Computed values

Gd(SO₄)Cl [P2₁/c], at 300 K by r2SCAN → κph ∥ a 1.1 W m-1 K-1, lattice contribution to the b-axis thermal conductivity 1.4 W m-1 K-1
CuInO(PO₄) [Pnma], at 300 K by r2SCAN → lattice thermal conductivity along the c axis 4.0 W m-1 K-1